clean rutile TiO₂(110) surface, ligand transfer O* + Hhfac → O-H* + hfac*, which hands hfac to a top Ti atom (originally bonded to 5 O), 1.15 nm² cell | r2SCAN+rVV10 (remark: sensitive to the slab's thickness) | new O–Ti bond length in the product 1.96 Å | new H–O bond length in the product 1.00 Å